DFT results

According to PBEsol+DMFT, FePdNi4 (space group P-3m1) (2 + 2 superlattice) has a largest lasting moment of a d shell in the paramagnet of 2.115 μB and a largest instantaneous moment of a d shell of 2.530 μB.

According to HSE06, chalcopyrite magnesium silicon arsenide (space group I-42d) has an electron effective mass of 0.33 m_e.

According to EAM (force field), Al2PtCuCo (space group Pmm2) (superlattice with a 1 + 1 repeat) (remark: doubtful: it relaxed to a cell whose proportions differ from the given one's by over 8%) has a shear modulus (Hill average) of 42.26 GPa, a Young's modulus (Hill average) of 113.3 GPa, a Poisson's ratio (Hill average) of 0.341, a longitudinal speed of sound in a polycrystal of 4.422 km/s, a transverse speed of sound in a polycrystal of 2.174 km/s and an elastic Debye temperature of 303.0 K.

According to PET-OMat-S (machine-learned potential), Co2Ni3Pt3Al4 (space group Pm) (1 + 1 superlattice) has a formation energy of -0.5 eV/atom.

At the SevenNet-0 (machine-learned potential) level, Mo2W2Ir2PtAg (space group Pmm2) (1 + 1 superlattice) shows a volume of 16 Å³/atom.

At the EAM (force field) level, Ti4Cu3Ni3 (space group Cmmm) (1 + 1 superlattice) (remark: doubtful: it relaxed to a cell whose proportions differ from the given one's by over 8%) shows a volume of 14 Å³/atom.

According to PBEsol, Mo3V3Si2 (space group R-3) (superlattice with a 2 + 2 repeat) has a density of states within about 0.4 eV of the Fermi level of 0.511 states/eV per atom, a shear modulus (Hill average) of 137.9 GPa, a Young's modulus (Hill average) of 347.4 GPa, a Poisson's ratio (Hill average) of 0.260, a longitudinal speed of sound in a polycrystal of 7.439 km/s and a transverse speed of sound in a polycrystal of 4.237 km/s.

At the PBEsol level, delta-Al3Pd2 (space group P-3m1) shows a volume of 16 Å³/atom.